Calculated properties

When a suspended 0.64 nm diameter [10-10]-oriented nanowire of Al3 Pd2 (P-3m1) (periodic Al9Pd6 cell of 15 atoms, current parallel to the wire, at 300 K) is calculated with RPBE on rescaled r²SCAN geometries (remark: not checked against measurements; partly reconstructed from the ideal cut), the ballistic conductance is 3.52 G₀, the ballistic conductance per unit cross-sectional area is 0.813 ×10¹⁵ S/m², the ballistic conductance per area normalized to the bulk value is 1.45 and the CRTA conductivity divided by the bulk value at identical τ is 0.814.